DFT results

With MACE-MPA-0 (machine-learned potential), we obtain for NbTl3O4 [Imm2] (pressurized to 2 GPa) a volume of 22.1 Å³/atom.
With PET-OMat-S (machine-learned potential), we obtain for AuCa2P [Fm-3m] a shear modulus (Hill average) of 26.14 GPa, a Young's modulus (Hill average) of 67.21 GPa, an elastic constant C11 of 118.3 GPa, an elastic constant C12 of 19.30 GPa, an elastic constant C44 of 16.54 GPa and a Poisson's ratio (Hill average) of 0.286.